Calculated properties

Q: What does rev-vdW-DF2 give for the band of the Si-O stretch of OH bonded to Si (mixed with the motion of the slab's own bonds; the lower in wavenumber of 2 such; one mode per cell) at the reacting site after the step O-H* + SiMe2(NMe2)2 → O-SiMe(NMe2)2* + CH4 on α-cristobalite SiO2(101) with 4.9 single silanols per nm² (1.6 nm² cell) (remark: not checked against measurements; the product may have lower forms)?
A: The surface-normal component of the infrared intensity per cell is 26 km/mol.

Task: estimate the PBEsol + dilute-defect thermodynamics result for Al2Sc (Fd-3m) (0.2 at.% excess Sc) (remark: the same calculation in r2SCAN missed its lab check on diffusion in compounds).
Answer: effective activation energy for Al vacancy-mediated diffusion at 300 °C (formation + migration) 1.51 eV, effective activation energy for Sc vacancy-mediated diffusion at 300 °C (formation + migration) 3.96 eV, effective activation energy for diffusion via the Al antisite-vacancy pair at 300 °C (formation + migration) 7.03 eV, effective activation energy for diffusion via the Sc antisite-vacancy pair at 300 °C (formation + migration) 1.54 eV and effective Ea of diffusion by the divacancy mechanism at 300 °C, sum of formation and migration energies 4.70 eV

Task: estimate the RPBE//r2SCAN+rVV10 result for the etch step *Ga + *OH + HCl(g) → *Ga-Cl + H2O(g) (HCl turning OH into H2O) on OH/H2O-terminated GaN(0001) (3:1 ratio, one ligand on every top Ga) (1.05 nm² surface cell) (remark: not checked against measurements; a better way to the gas may need less; other bonds change too; the polar slab has an unscreened field; the surface is metastable, as it has a lower form).
Answer: E_des(product) -0.38 eV

Q: What does harmonic transition-state theory on RPBE//rev-vdW-DF2 give for the reaction Cu(hfac)2* → Cu(CF3C(O)CC(CF3)O)(hfac)* + H* on Al-terminated θ-CuAl2(001) precovered with 3.8 C2H5 per nm² (1.83 nm² cell, hfac: hexafluoroacetylacetonate) (remark: the surface itself rearranges; the barrier may be too high, as the path starts above the reactants' lowest state; the layer rearranges into a higher form than its reference, and a lower one may exist; may be too fast, as any rise to the separated fragments isn't counted; the reactant is unbound in this method, so this means little)?
A: The log10 of the forward rate constant in s⁻¹ at 200 °C is -9.9, the log10 of the forward rate constant in s⁻¹ at 300 °C is -5.8 and the log10 of the forward rate constant in s⁻¹ at 400 °C is -3.0.

Q: What does r2SCAN+rVV10//rev-vdW-DF2 give for the reaction 3 Ir(acac)3(g) + 5/3 Si3H8(g) → Ir3Si5(s) + 9/2 CH3CHCH2(g) + 9 CH2CO(g) + 9/2 C2H4(g) + 9/2 CO2(g) + 20/3 H2(g) (acac: acetylacetonate) (remark: this method missed its lab check, putting depositions too far uphill)?
A: The ΔE_rxn (electronic) is 10.66 eV, the Gibbs free energy of reaction at 200 °C and 1 bar partial pressure of each gas is -9.34 eV, the Gibbs free energy of reaction at 300 °C and 1 bar partial pressure of each gas is -13.06 eV and the Gibbs free energy of reaction at 400 °C and 1 bar partial pressure of each gas is -16.75 eV.

Q: What does ωB97M-V/SMD//B3LYP-D4 give for the intermediate in the aqueous cleavage of the Si-O bond of Si(OSiH3)3-OH (a cluster model of SiO2) by OH⁻ (3 further explicit waters, etchant at 1 mol/L, associative path; at this point: adduct)?
A: The Wiberg bond index (WBI) for the Si-O bond to the departing group is 0.66, the IAO atomic charge at the Si centre is 1.84 e and the leaving-oxygen IAO charge is -0.88 e.

Q: What does one-shot HSE06 on r2SCAN+rVV10 orbitals and geometries give for a freestanding (101)-oriented tetragonal Hf0.5Zr0.5O2 (P42/nmc) thin film with a thickness of 5 cation layers (3 H2O adsorbed on each side of the slab per 45 Å² cell, Hf and Zr on alternating planes, indexed to a 3.6 × 3.6 × 5.2 Å bulk cell) (remark: not checked against measurements; it may have no barrier to the lower form; sensitive to the arrangement of H; only metastable; the k-mesh can miss a band edge)?
A: The electron affinity Eea of the termination with the higher vacuum energy, using the bulk conduction band edge is 1.18 eV and the bulk-based EA of the surface with the lower E_vac is 0.89 eV.

Task: estimate the r2SCAN+rVV10 result for polar orthorhombic (Pca21) Hf0.5Zr0.5O2 with Lu on 3.12% of the cation sites and Ta on 3.12% of the cation sites (stress-free, one quasi-random Hf15Zr15LuTaO64 cell).
Answer: CN_eff(Ta) 6.6, average first-shell bond length of Ta 2.046 angstrom, CN_eff(O) 3.4 and average first-shell bond length of O 2.135 angstrom

Task: estimate the r2SCAN + T-matrix and Boltzmann transport result for C incorporated on the Be sublattice (CBe) in bromellite (BeO) (q = +2, defect density 1×10²⁰ cm⁻³, without phonon-carrier scattering, orientational average) (remark: this method missed its lab check on dopants that give free carriers; the defect's scattering is probably a little low).
Answer: loss of lattice thermal conductivity (LTC) at 300 K 50 % and Δ(1/κ) at 300 K 2.8 m K/kW

Q: What does r2SCAN on r2SCAN+rVV10 geometries give for a surface Si atom (bonded to 4 Ni and Si, and to C of the adsorbate; 0.2 Å above the adsorbate-free surface's top heavy atom) beside reacted AlMeCl2 (split into AlCl2 (on Ni and Si) and CH3 (on Si)) on bare NiSi (010) substrate (Pnma axes, b < a, c) (surface coverage 0.89 nm⁻²) (remark: the thin slab distorts; the surface is metastable, as it has a lower form; other products may be lower)?
A: The Si Bader charge (ground state) is 0.99 e and the QTAIM charge of Si in the presence of the core hole, including the hole's charge is 0.06 e.

Task: estimate the r²SCAN result for a peroxide defect formed by hole self-trapping (charge state +2) in amorphous In-Ga-Zn-O (In:Ga:Zn = 1:4:1) (charge +2, as a peroxide ion, with O bonded to Ga at 1.98 Å, Ga at 2.08 Å, and O bonded to Ga at 1.89 Å, Zn at 1.95 Å) (remark: a learned potential made the glass; the holes would rather be in the valence band).
Answer: r(O–O) 1.489 angstrom, highest harmonic wavenumber of the defect with the host atoms frozen 850 cm⁻¹ and Bader charge averaged over those O atoms -0.70 e

Task: estimate the r²SCAN result for interstitial Al in amorphous HfO2 (defect charge +1, ensemble average over cells) (remark: a learned potential made the glass; charge or spin leaves the guest in some cells).
Answer: Bader charge of Al at the start of migration 1.98 e, total spin magnetic moment at the initial NEB endpoint 0 μ_B, distance from Al to its nearest atom at the start of migration 1.81 angstrom and strain energy of the amorphous host at the initial state of the hop 5.70 eV

Q: What does RPBE on rescaled r2SCAN geometries give for a free-standing 1.11 nm thick (0001) film of hexagonal MoP (P-6m2) (7 atomic layers, Mo-terminated on both sides, T = 300 K, transport along [11-20]) (remark: not checked against measurements)?
A: The width-normalised Sharvin conductance GSh/W is 9.24 G₀/nm, the G_ballistic/A is 0.639 ×10¹⁵ S/m², the ratio of ballistic conductance per cross-sectional area to that of the bulk is 1.06 and the conductivity normalised by its bulk value at the same constant τ is 0.555.

Q: What does harmonic transition-state theory on RPBE//rev-vdW-DF2 give for the decomposition of surface-bound CHC to surface-bound C2 and hydrogen adatom on Ir(211)?
A: The log10 of the forward rate constant in s⁻¹ at 200 °C is 2.4, the log10 of the forward rate constant in s⁻¹ at 300 °C is 4.3, the log10 of the forward rate constant in s⁻¹ at 400 °C is 5.6 and the lg(k_rev/s⁻¹) at 300 °C, site-normalised, unit coverages is 5.4.

Q: What does r²SCAN give for LaPd (Cmcm) (remark: not checked against measurements)?
A: The Fermi surface area (both spin channels included) is 25.0 Å⁻², the Fermi velocity averaged over the Fermi surface is 5.84 ×10⁵ m/s and the electronic density of states at the Fermi energy, N(EF) is 0.702 states/(eV atom).

Q: What does r2SCAN+rVV10 give for bis(ethylcyclopentadienyl)ruthenium adsorbed on a full inhibitor layer of butanethiol (bound by BuSH + OH* → C4H9S* + H2O; 3.3 per nm²) on amorphous HfO2 with 6.7 OH per nm² (1.19 nm² cell) (remark: one patch of a glass that a learned potential made)?
A: The minimum Ru(molecule)–H(inhibitor) distance is 3.07 angstrom, the vertical position of the precursor's Ru atom relative to the topmost non-hydrogen atom of the unperturbed layer, positive above is 0.5 angstrom and the Q_Bader(adsorbate) is 0.01 e.